[r²SCAN] Cu (copper) in Fm3̄m, cubic, (111) cleavage through a layer of substitutional Al on Cu sites, 6.03 Al atoms/nm² (1 per 3 primitive in-plane cells), charge-neutral supercell, cleavage plane between atomic layers 2.06 Å apart, Al in the crystal prior to cleavage (remark: estimated from the stress that remains): sheet-normal dilatation = 0.05 Å